- BaGeB$_{2}$S$_{6}$ [P1]: DFT-r2SCAN (remark: signs depend on the cell's orientation) EO coefficient r32 1.14 pm/V, EO coefficient r13 -1.13 pm/V, EO coefficient r43 0.91 pm/V, EO coefficient r21 -0.79 pm/V, EO coefficient r33 -0.78 pm/V, EO coefficient r51 -0.67 pm/V
- RbLiN$_{2}$H$_{4}$ [Pnma]: r2SCAN+rVV10 average volume per atom 10 Å3/atom
- Sn$_{4}$SrBa$_{3}$O$_{12}$ [Pmmm]: DFT-HSE06 ε$_{∞}$ 4.02, refractive index 2.01, Δn 0.001, below-bandgap Fresnel reflectance 0.112, electronic polarizability 33.3 Å³ per formula unit
- Re$_{7}$U$_{4}$Si$_{6}$ [Im$\bar{3}$m]: DFT-r2SCAN average on-site IFC (U) 197 N/m, average on-site IFC (Re) 257 N/m, average on-site IFC (Si) 187 N/m
- grattarolaite (Fe$_{3}$O$_{7}$P) [R3m]: DFT-HSE06 ε$_{∞}$ 4.14, refractive index 2.04, Δn 0.050, below-bandgap Fresnel reflectance 0.116, electronic polarizability 15.6 Å³ per formula unit
- Y$_{5}$Ge$_{3}$ [P6$_{3}$/mcm], inner-shell 3d electrons of Y atoms, reference: yttrium, in space group 194: DFT-r2SCAN Fermi-referenced E$_{B}$ 155.99 eV, BE shift 0.19 eV, initial-state core-level shift 0.08 eV, relaxation contribution to the binding energy shift 0.11 eV
- Cr$_{4}$FeCuSe$_{4}$S$_{4}$ [F$\bar{4}$3m], absolute temperature 300 K: DFT-r2SCAN phonon frequency below which 50% of the heat is carried for a grain size of 100 nm 61 1/cm, phonon frequency below which 90% of the heat is carried for a grain size of 100 nm 122 1/cm
- RbFeS$_{2}$O$_{8}$ [P$\bar{3}$]: DFT-HSE06 ε$_{∞}$ 2.73, refractive index 1.65, Δn 0.064, below-bandgap Fresnel reflectance 0.060, electronic polarizability 14.9 Å³ per formula unit
- Rh$_{2}$S$_{3}$O$_{12}$ [R$\bar{3}$], free holes: HSE06+SOC (remark: The holes are so heavy that they may hop rather than move in bands, which the calculation assumes) thermoelectric power (TEP) at 600 K with doping of 1e+18 per cubic centimetre 819 μV K⁻¹, thermoelectric power (TEP) at 600 K with doping of 1e+19 per cubic centimetre 620 μV K⁻¹, thermoelectric power (TEP) at 600 K with doping of 1e+20 per cubic centimetre 422 μV K⁻¹, thermoelectric power (TEP) at 600 K with doping of 1e+21 per cubic centimetre 223 μV K⁻¹
- Ga$_{4}$Ba$_{5}$Te$_{4}$S$_{7}$ [Imm2]: r2SCAN+rVV10 and r2SCAN maximum longitudinal piezoelectric stress coefficient 0.24 C/m2, longitudinal piezoelectric d constant maximised over direction 8.8 pC/N, maximum shear piezoelectric coefficient d 21.3 pC/N, abs(d$_{h}$) 1.1 pC/N, max. longitudinal piezo voltage constant g 82.5 mV m/N, (k_t²)_max 1.0 %
- In$_{4}$Se$_{3}$S [P6$_{3}$mc], electron carriers: HSE06+SOC thermoelectric power (TEP) at 600 K with doping of 1e+18 per cubic centimetre -343 μV K⁻¹, thermoelectric power (TEP) at 600 K with doping of 1e+19 per cubic centimetre -158 μV K⁻¹, thermoelectric power (TEP) at 600 K with doping of 1e+20 per cubic centimetre -48 μV K⁻¹
- CoGeB$_{2}$O$_{6}$ [R$\bar{3}$], absolute temperature 600 K: r2SCAN+U κ$_{L}$ 9.0 W/mK, k$_{L}$ (no isotope scattering) 9.2 W/mK, phonon thermal conductivity for a grain size of 100 nm 6.8 W/mK, lattice thermal diffusivity 2.3 mm²/s, isochoric heat capacity per unit volume 3.96 MJ/(m³ K), anharmonic phonon linewidth as a percentage of phonon frequency (weighted by heat capacity) 1.9
- CaSeO$_{3}$ [P2$_{1}$/c]: DFT-r2SCAN rms vibrational amplitude of O in the a direction at 298 K 0.114 Å, rms vibrational amplitude of O in the b direction at 298 K 0.102 Å, r.m.s. amplitude of thermal vibration of O along the c-axis at T = 298 K 0.108 Å
- C11b PdTi$_{2}$, absolute temperature 300 K: DFT-r2SCAN frequency at which the normalised accumulated lattice thermal conductivity reaches 50% 60 1/cm, frequency at which the normalised accumulated lattice thermal conductivity reaches 90% 222 1/cm
- WCrLa$_{3}$O$_{6}$S$_{3}$ [P6$_{3}$/m]: DFT-r2SCAN r.m.s. amplitude of thermal vibration of La along the c-axis at T = 298 K 0.076 Å, √⟨u_⊥c²⟩ of La at 298 K 0.074 Å, r.m.s. amplitude of thermal vibration of Cr along the c-axis at T = 298 K 0.067 Å, √⟨u_⊥c²⟩ of Cr at 298 K 0.071 Å, r.m.s. amplitude of thermal vibration of W along the c-axis at T = 298 K 0.060 Å, √⟨u_⊥c²⟩ of W at 298 K 0.058 Å
- RhLa$_{3}$O$_{6}$ [R$\bar{3}$], electron carriers: r2SCAN+SOC (remark: The electrons are so heavy that they may hop rather than move in bands, which the calculation assumes) thermoelectric power (TEP) at 900 K with doping of 1e+18 per cubic centimetre -812 μV K⁻¹, thermoelectric power (TEP) at 900 K with doping of 1e+19 per cubic centimetre -619 μV K⁻¹, thermoelectric power (TEP) at 900 K with doping of 1e+20 per cubic centimetre -420 μV K⁻¹, thermoelectric power (TEP) at 900 K with doping of 1e+21 per cubic centimetre -216 μV K⁻¹
- BaCu2O4 [I41/a]: DFT-r2SCAN frequency of the strongest IR mode 628 1/cm, intensity of the strongest IR band 919 km/mol, total intensity of the IR-active modes 2714 km/mol, highest longitudinal-optic (LO) polar mode frequency 676 1/cm
- HfSe$_{2}$O$_{6}$ [P2$_{1}$/c], electron carriers: r2SCAN+SOC thermoelectric power (TEP) at 300 K with doping of 1e+18 per cubic centimetre -549 μV K⁻¹, thermoelectric power (TEP) at 300 K with doping of 1e+19 per cubic centimetre -353 μV K⁻¹, thermoelectric power (TEP) at 300 K with doping of 1e+20 per cubic centimetre -176 μV K⁻¹, thermoelectric power (TEP) at 300 K with doping of 1e+21 per cubic centimetre -66 μV K⁻¹
- La2NTeF [I-4m2, tetragonal]: DFT-r2SCAN (remark: signs depend on the cell's orientation) purely electronic Pockels coefficient r51 -2.32 pm/V, purely electronic Pockels coefficient r13 -2.09 pm/V
- ZnCu$_{2}$SiSeS$_{3}$ [Cm]: DFT-r2SCAN (remark: signs depend on the cell's orientation) purely electronic Pockels coefficient r51 -0.49 pm/V, purely electronic Pockels coefficient r42 0.23 pm/V, purely electronic Pockels coefficient r13 -0.51 pm/V, purely electronic Pockels coefficient r23 0.25 pm/V, purely electronic Pockels coefficient r33 -0.36 pm/V, purely electronic Pockels coefficient r53 -0.13 pm/V
- Ir$_{2}$LaO$_{6}$ [P$\bar{3}$1m]: DFT-r2SCAN high-frequency edge of the phonon DOS 682 1/cm, average phonon frequency 342 1/cm, first-moment Debye temperature 656 K, max. phononic bandgap width 0 1/cm, phonon zero-point energy E$_{ZP}$ 63.6 meV per atom, specific heat at constant volume at 298 K 0.281 J g⁻¹ K⁻¹
- Pt$_{5}$Mn [Cmmm]: DFT-r2SCAN single-axis rms displacement u$_{rms}$ (Mn, 0 K) 0.041 Å, single-axis rms displacement u$_{rms}$ (Pt, 0 K) 0.029 Å
- AuYBaTe$_{2}$Se [Cmcm], free holes: HSE06+SOC maximum S²σ/τ at 300 K for abs(S) ≥ 100 μV/K 2.5 ×10¹⁰ W/(m K² s), maximum S²σ/τ at 600 K for abs(S) ≥ 100 μV/K 9.5 ×10¹⁰ W/(m K² s)
- CrO [Cccm]: r2SCAN+U specific heat at constant volume at 298 K 0.563 J g⁻¹ K⁻¹
- WBa$_{2}$O$_{5}$ [Pnma], free holes: HSE06+SOC (remark: The holes are so heavy that they may hop rather than move in bands, which the calculation assumes) (S²σ/τ)_max at T = 300 K 12 ×10¹⁰ W/(m K² s), (S²σ/τ)_max at T = 600 K 13 ×10¹⁰ W/(m K² s), (S²σ/τ)_max at T = 900 K 13 ×10¹⁰ W/(m K² s)
- ZnDy$_{2}$S$_{4}$ [Pnma]: DFT-r2SCAN frequency of the strongest IR mode 201 1/cm, intensity of the strongest IR band 656 km/mol, total intensity of the IR-active modes 3115 km/mol, highest longitudinal-optic (LO) polar mode frequency 366 1/cm
- FeSc$_{3}$C$_{4}$ [Immm]: DFT-r2SCAN average on-site IFC (Sc) 204 N/m, average on-site IFC (Fe) 214 N/m, average on-site IFC (C) 256 N/m
- KAsF6 [R-3]: DFT-r2SCAN vibrational free energy at 50 K 58 meV per atom, vibrational free energy at 100 K 55 meV per atom, vibrational free energy at 200 K 40 meV per atom, vibrational free energy at 298 K 17 meV per atom, vibrational free energy at 600 K -90 meV per atom, vibrational free energy at 1000 K -287 meV per atom
- MnMg$_{2}$SbO$_{6}$ [P1]: r2SCAN+U and HSE06 (remark: signs depend on the cell's orientation) piezoelectric polarisation per unit strain, e$_{21}$ -0.01 C/m2, piezoelectric polarisation per unit strain, e$_{22}$ -0.22 C/m2, piezoelectric polarisation per unit strain, e$_{23}$ -0.13 C/m2, piezoelectric polarisation per unit strain, e$_{24}$ 0.00 C/m2, piezoelectric polarisation per unit strain, e$_{25}$ -0.08 C/m2, piezoelectric polarisation per unit strain, e$_{26}$ 0.12 C/m2
- MgZn2BeO4 [I-42m]: DFT-r2SCAN single-axis rms displacement u$_{rms}$ (Mg, 298 K) 0.078 Å, single-axis rms displacement u$_{rms}$ (Zn, 298 K) 0.078 Å, single-axis rms displacement u$_{rms}$ (Be, 298 K) 0.077 Å, single-axis rms displacement u$_{rms}$ (O, 298 K) 0.075 Å
- Nd$_{2}$O$_{2}$S [P$\bar{3}$m1]: DFT-r2SCAN average on-site IFC (Nd) 205 N/m, average on-site IFC (O) 149 N/m, average on-site IFC (S) 104 N/m
- KInTe2 [I4/mcm]: HSE06+SOC thermopower S (undoped, T = 900 K) -492 μV K⁻¹